Calculated properties

With MS1, we obtain for the (100) surface of HfNi8 [I4/mmm] (7.6 Å film) (remark: doubtful) a workfunction of 4.4 eV.
With HISS, we obtain for monoclinic Au6 In2 Sn1 (010) [C2/m] (8.0 Å thin film) a workfunction of 4.7 eV.
With PBEsol, we obtain for the (010) surface of Pb5CdSe6 [C2/m] (6.4 Å film) (remark: doubtful) a workfunction of 4.5 eV.
With r2SCAN+D3(BJ)+SOC, we obtain for tetragonal Ce1 Cu2 Si2 (100) [I4/mmm] (8.1 Å thin film) a workfunction of 3.9 eV.
With HSE06, we obtain for tetragonal Mo1 Nb5 (110) [P4/mmm] (6.9 Å thin film) a workfunction of 4.7 eV.
Calculations on a (110) slab of Fe1 N2 Sr1 (slab thickness of about 9 Å, indexed in the ordered cell, N atoms nearest the surface replaced with P) with PBEsol yield a workfunction of 3.3 eV.
Calculations on a (001) slab of Ni1 Pd1 (film thickness ~9 Å, {311}-oriented with respect to the parent cubic axes) with LDA yield a workfunction of 5.3 eV.
With HSE06, we obtain for orthorhombic Ru6 Si5 Ti1 (010) [Cmmm] (12.4 Å thin film) a workfunction of 4.9 eV.
Calculations on rhombohedral Pt3 Zn2 (0001) [R-3m] (10.6 Å thin film) with r²SCAN yield a workfunction of 5.1 eV.
Calculations on a (110) slab of Co2 Si1 Zn1 (slab thickness of about 11 Å, indexed in the ordered cell, Co atoms nearest the surface replaced with Ir) with HSEsol yield a workfunction of 5.0 eV.
Calculations on the (11-20) surface of Hf4C2AsS [P-6m2] (6.7 Å film) with HSE06 yield a workfunction of 3.7 eV.
Calculations on a (100) slab of orthorhombic Mo2N (dimolybdenum nitride) [Pmmn] (4.3 Å thin film) with r²SCAN yield a workfunction of 4.0 eV. When Mo2N (phase not stated) is measured, the work function is 5.33 eV.
With PBEsol, we obtain for tetragonal Ir2 Mo1 (101) [I4_1/amd] (7.6 Å thin film) a workfunction of 4.9 eV.
Calculations on tetragonal B2 Mn3 (101) [P4/mbm] (3.8 Å thin film) with r²SCAN (remark: doubtful) yield a workfunction of 4.3 eV.
With HISS, we obtain for tetragonal Ag5 Au3 (100) [I-4m2] (10.2 Å thin film) a workfunction of 4.4 eV.
Calculations on tetragonal Co1 Pt4 (110) [I4/m] (8.6 Å thin film) with PBEsol yield a workfunction of 5.4 eV.
With HSE06, we obtain for the (100) surface of MgNb2Ir2 [P4/mbm] (15.3 Å film) a workfunction of 4.1 eV.
Calculations on monoclinic Au1 Ca2 Pt1 (110) [P2_1/m] (10.2 Å thin film) with optB88-vdW yield a workfunction of 4.3 eV.
Calculations on tetragonal Al8 In1 (001) [I4/mmm] (6.0 Å thin film) with TASK yield a workfunction of 4.5 eV.
With vdW-DF, we obtain for cubic Hg1 Tl1 (110) [Pm-3m] (10.6 Å thin film) a workfunction of 3.1 eV.
With LDA, we obtain for the (101) surface of NbCo3Al2 [P4/mmm] (10.6 Å film) a workfunction of 4.4 eV.
With PBEsol, we obtain for the (110) surface of TmPd2Sn [Fm-3m] (4.7 Å film) a workfunction of 3.1 eV.
With r²SCAN, we obtain for a 2D form of S8 Sn1 Ta1 W2 a workfunction of 5.9 eV.
With HSE06, we obtain for orthorhombic Ag1 Ru5 Y6 (001) [Immm] (21.5 Å thin film) a workfunction of 3.5 eV.